Simulation summary

Calculations on a Cu atom (in C10H14CuO4; bonded to 2 O and C, and to 3 Cu of the surface) of the adsorbed product of the step Cu(acac)2 → Cu(acac)* + acac* on bare Cu(111) (coverage 1.14 per nm²) with r2SCAN ΔSCF on r2SCAN+rVV10 geometries (remark: not checked against measurements; the product may have lower forms; less sure for a transition metal in a compound) yield a core-level Cu 2p3/2 binding-energy shift (relative to Cu bonded to 2 O and 2 C in gaseous Cu(hfac)(vtms), after adding the adsorbate-free surface's work function) of -2.96 eV, an initial-state part of the Cu 2p3/2 shift (relative to Cu bonded to 2 O and 2 C in gaseous Cu(hfac)(vtms), after adding the adsorbate-free surface's work function) of -0.43 eV and a final-state (screening) part of the Cu 2p3/2 shift (relative to Cu bonded to 2 O and 2 C in gaseous Cu(hfac)(vtms), after adding the adsorbate-free surface's work function) of -2.53 eV.
With DFT (PBEsol), we obtain for polar orthorhombic (Pca21) Hf$_{0.5}$Zr$_{0.5}$O$_{2}$ with La on 3.12% of the cation sites and F on 1.56% of the anion sites (zero stress, single Zr$_{16}$Hf$_{15}$LaO$_{63}$F SQS, homogeneous polarization switching via the tetragonal phase) (remark: not checked against measurements) a polarization switching barrier of 53.6 meV per formula unit, a total energy change on polarization reversal with the dopant configuration frozen of 2.6 meV per formula unit and a P$_{sp}$ (half the switching charge along c) of 51.9 μC/cm2.
With PBE0-D3(BJ)/SMD//B3LYP-D4, we obtain for the aqueous cleavage of the Ge-Se bond of GeH2(OH)-SeGeH3 (a cluster model of GeSe) by water (3 further explicit waters, in pure water, direct path with no adduct) (remark: this method missed its lab check) a ΔG(separated reactants → reactant complex) at 25 °C of 9.4 kJ/mol, a ΔG$_{TS}$ vs. isolated reactants (Ge–O formation + Ge–Se scission + H transfer, T = 25 °C) of 67.8 kJ/mol and a G(product complex) − G(separated reactants) at 25 °C of 50.9 kJ/mol.
With HSE06 on r2SCAN geometries, we obtain for an In atom (bonded to 5 O; 3.83 Å from the defect) at an O vacancy holding one H (charge -1; as H on metal; the missing O was bonded to 3 Ga; nearest metals Ga at 1.7 Å, Ga at 1.7 Å, Ga at 1.7 Å, Ga at 3.5 Å and Ga at 3.7 Å) in amorphous InGaZnO_x (In/Ga/Zn molar ratio 1/4/1) (remark: such values missed their lab check, which had only other elements; a learned potential made the glass; metals trap two of the electrons, and in HSE06 such forms are almost never as stable as charge +1) a ¹¹⁵In quadrupole coupling C_Q (eQV_zz/h) of 185 MHz.
With r2SCAN with HSE06 band edges, we obtain for a Ga-for-Hf substitution (GaHf) in ordered Hf$_{0.5}$Zr$_{0.5}$O$_{2}$ (space group P$\bar{1}$) (chemically ordered alloy) (remark: the host's gap may be too narrow; the carriers probably lie mostly on the host's atoms; this method missed its lab check) a transition level ε(+/-) measured from the VBM of 0.97 eV and a transition level ε(+/-) measured down from the CBM of 4.41 eV.
With DFT (PBEsol), we obtain for an ordered alloy with Al on 1 of 8 Ga sites in GaAs (space group F$\bar{4}$3m) (cell formula Ga$_{7}$AlAs$_{8}$, SG F$\bar{4}$3m, charge 0, shear plane (111), shear direction [11$\bar{2}$], other σ$_{ij}$ = 0) a true stress in shear at 1.4% strain of 0.48 GPa, a true stress in shear at 3.5% strain of 1.15 GPa, a true stress in shear at 7% strain of 2.17 GPa, a true stress in shear at 10.5% strain of 3.02 GPa, a true stress in shear at 14% strain of 3.73 GPa and a true stress in shear at 17.5% strain of 4.29 GPa.
Calculations on a free-standing 1.28 nm thick (0001) film of WC (space group P$\bar{6}$m2) (thickness 9 atomic layers, two W-terminated surfaces, plus an ordered top-side O adlayer, areal density 6.8 at./nm², T = 300 K, I ∥ [11$\bar{2}$0]) with PBEsol + non-self-consistent spin-orbit coupling on rescaled r2SCAN geometries (remark: not checked against measurements) yield a width-normalised Sharvin conductance G$_{Sh}$/W of 6.12 G₀/nm, a G$_{ballistic}$/A of 0.373 ×10¹⁵ S/m², an area-normalized ballistic conductance relative to bulk of 1.25, a conductivity relative to bulk at the same constant relaxation time of 1.24 and a ballistic conductance normalized to the clean-film value in the same crystallographic direction of 0.869.
With PBEsol on rescaled r2SCAN geometries, we obtain for interstitial F (F$_{\mathrm{i}}$) in MoSi$_{2}$ (space group I4/mmm) (most stable configuration, F chemical potential from HF (reactant) and H$_{2}$ (product)) (remark: not checked against measurements) a dissolution energy neglecting zero-point vibrations of 5.33 eV and a solution energy E$_{sol}$ with r²SCAN ZPE of 5.29 eV.
With HSE06 hybrid DFT, we obtain for the Ga–Si complex (GaAl–SiAl) in alpha-Al$_{2}$O$_{3}$ (charge 0, spin 1/2, about C3 symmetry, nucleus: O with 4 Al at 1.82 to 2.02 Å, 4.17 Å from the atom with the most spin, mean of 3 alike) (remark: this charge is never the stable one; the sign means little, as η is near 1) a ¹⁷O C$_{Q}$ of 2.19 MHz and an electric field gradient asymmetry parameter of 0.91.
Calculations on a Hf-for-Al substitution (HfAl) in ScAl (space group Pm$\bar{3}$m) with PBEsol on r2SCAN geometries (remark: not checked against measurements) yield a solution energy of Hf relative to bulk Hf and bulk Al of 0.90 eV.
Calculations on an Os-for-Zn substitution (OsZn) in wurtzite ZnO (space group P6$_{3}$mc) (charge +1, spin 3/2, about Cs symmetry, nucleus: Zn with 4 O at 1.95 to 1.97 Å, 3.53 Å from the atom with the most spin, mean of 2 alike) with PBEsol on HSE06 geometries (remark: the ground state is unsure) yield a ⁶⁷Zn electric quadrupole coupling e²qQ/h of -2.63 MHz and a Voronoi spin population of the atom of 0.013 electrons.
Calculations on a C atom (in C2H6N; bonded to 3 H and N; C-N 1.46 Å) of reacted SiH(NMe2)3 (split into C4H12N2Si (on Ga and O), H (on Ga) and C2H6N (on Ga)) on clean β-Ga$_{2}$O$_{3}$(010) surface (adsorption density 0.73 nm⁻²) with r2SCAN+rVV10 (remark: the surface is metastable, as it has a lower form; other products may be lower) yield a minimum C–H bond length of 1.09 angstrom, a largest bond length d(C–H) of 1.10 angstrom and a height relative to the topmost heavy atom of the surface before adsorption of 2.4 angstrom.
Calculations on an N atom (bonded to 2 N, and to Hf of the surface) of intact adsorbed benzotriazole on clean ($\bar{1}$11)-oriented monoclinic HfO$_{2}$ surface (adsorption density 0.76 nm⁻²) with r2SCAN+rVV10 (remark: at best metastable, as a reacted form is lower) yield a minimum N–N bond length of 1.31 angstrom, a longest N–N bond length of 1.32 angstrom, an adsorbate–substrate bond distance d(N–Hf) of 2.53 angstrom and a height relative to the topmost heavy atom of the surface before adsorption of 0.9 angstrom.
With r2SCAN+rVV10, we obtain for Au/graphene (single adatom) at 1.5% biaxial tension (remark: this method missed its lab check on barriers) a lowest-barrier direction's hop activation energy of 0.030 eV.
Calculations on the decomposition of surface-bound HCOOH to surface-bound CHOH and O on Ir(111) with 7.8 coadsorbed CO per nm² (periodic surface cell of 1.03 square nanometres) with optB88-vdW//rev-vdW-DF2 (remark: not checked against measurements; the layer rearranges into a higher form than its reference, and a lower one may exist) yield a ΔE of reaction with adsorbates at infinite separation of 0.75 eV.
Calculations on the Ca–Ca complex (CaGa–CaGa) in wurtzite GaN (space group P6$_{3}$mc) (charge -1, spin 1/2, about Cs symmetry, nucleus: Ga with 4 N at 1.94 to 1.96 Å, 3.36 Å from the atom with the most spin) with PBEsol on HSE06 geometries yield a ⁶⁹Ga quadrupole coupling constant of 3.67 MHz and a Voronoi spin population of the atom of -0.001 electrons.